Simulation summary

When wurtzite AlN with Ga on 8.33% of the cation sites (stress-free, one quasi-random Al44Ga4N48 cell, single domain) is calculated with r2SCAN+rVV10 (remark: this method missed its lab check), the piezoelectric modulus d33 is 4.7 pm/V, the piezoelectric modulus d31 is -2.0 pm/V, the piezoelectric modulus d15 is -2.7 pm/V and the thin-film piezoelectric coefficient d33,f along c, substrate-clamped is 3.64 pm/V.